Computed values

Q: What does HSE06 on r²SCAN geometries give for an O atom (bonded to 1 In and 2 Ga; 3.46 Å from the defect) at interstitial H (charge -1; as H on metal; nearest metals Zn at 1.7 Å, Ga at 1.9 Å, In at 3.0 Å, In at 3.3 Å and Zn at 3.4 Å) in amorphous-phase InGaZnO4 (remark: such values missed their lab check; a learned potential made the glass; usually not the lowest form at this charge)?
A: The electric quadrupole coupling constant C_Q of the O-17 nucleus is 4.75 MHz.